1. Mn2CoGe (Imm2), Mn 2p core level, reference: ferromagnetic MnP, in space group 62: r2SCAN meta-GGA binding energy relative to the Fermi level 638.74 eV, core-level shift 0.04 eV, core-level shift in the initial-state approximation -0.27 eV, final-state contribution to the core-level shift 0.31 eV
2. SrZn2WN4 (I-42m, #121), electron carriers: HSE06 with spin–orbit coupling max. power factor/τ (T = 300 K) 6.9 ×10¹⁰ W/(m K² s), max. power factor/τ (T = 600 K) 22 ×10¹⁰ W/(m K² s), max. power factor/τ (T = 900 K) 39 ×10¹⁰ W/(m K² s)